Simulation summary

Crystal  Space group  System  Functional  Remark  Result
anatase TiO₂  -  Mo substituting for Ti  r²SCAN with HSE06 band edges  further charges may be stable  transition level above valence band (+2/+1) 2.89 eV; transition level below conduction band (+2/+1) 0.75 eV
Rb₂Hg₃S₄  No. 72  S on the Hg site  HSE06  further charges may be stable; From another starting structure this defect rearranged the whole cell, so a lower form exists, its energies are upper limits, and its levels may be wrong  transition level above valence band (+2/+1) 0.83 eV; transition level below conduction band (+2/+1) 1.89 eV; transition level above valence band (+1/0) 1.02 eV; transition level below conduction band (+1/0) 1.71 eV